Calculated properties

| crystal | space group | functional | remark | energy of mixing from In4CN3 and Zr4CN3 in the Pm-3m structure [meV/atom] |
|---|---|---|---|---|
| Zr2In2CN3 | P4/mmm | WC | doubtful: it includes the strain energy of another functional's geometry | 102.1 |